Calculated properties

When orthorhombic Sr2CdPSb (space group #36) (on the lattice of Sr2CdAsSb) is calculated with PET-OMat-S (machine-learned potential) (remark: without LO-TO splitting), the highest Γ-point phonon frequency is 212 cm⁻¹. We ran r2SCAN on monoclinic Zr5Mo (space group #12) (+2.4% biaxial strain in the (001) plane) (remark: without LO-TO splitting) and found that its highest Γ-point phonon frequency is 188 cm⁻¹. We ran HSE06 on trigonal Rh2In3 (space group #164) (at 4 GPa) (remark: without LO-TO splitting) and found that its highest Γ-point phonon frequency is 209 cm⁻¹. We ran r2SCAN on Sr2MgMoO6 (space group P-1) (remark: without LO-TO splitting) and found that its highest Γ-point phonon frequency is 823 cm⁻¹. We ran HSE06 on Sr2PtCu3 (space group R-3m) (remark: without LO-TO splitting) and found that its highest Γ-point phonon frequency is 156 cm⁻¹. When ScMo5 (space group C2/m) (-1.5% biaxial strain in the (001) plane) is calculated with PBEsol (remark: without LO-TO splitting), the highest Γ-point phonon frequency is 305 cm⁻¹. When orthorhombic Co3Al2Ge2 (space group #71) (-1% biaxial strain in the (100) plane) is calculated with PBEsol (remark: without LO-TO splitting), the highest Γ-point phonon frequency is 405 cm⁻¹. We ran HSE06 on hexagonal LaPd2Ag3 (space group #191) (remark: without LO-TO splitting) and found that its highest Γ-point phonon frequency is 237 cm⁻¹. When NiSnO3 (space group R-3) is calculated with B3LYP (remark: without LO-TO splitting), the highest Γ-point phonon frequency is 624 cm⁻¹. We ran r2SCAN on monoclinic Ba4SrAu2S7O (space group #8) (-1.5% biaxial strain in the (100) plane) (remark: without LO-TO splitting) and found that its highest Γ-point phonon frequency is 464 cm⁻¹. We ran PBEsol on cubic LiHfRhPb (space group #216) (remark: without LO-TO splitting) and found that its highest Γ-point phonon frequency is 371 cm⁻¹. When hexagonal CuSnBi (space group #186) is calculated with PBEsol (remark: without LO-TO splitting), the highest Γ-point phonon frequency is 173 cm⁻¹.